DFT results

orthorhombic CrB, -2% uniaxial strain along [010]
functional: PBEsol
wavenumber of the lowest-lying optical phonon at the Brillouin zone centre (negative if imaginary): 292.3 cm⁻¹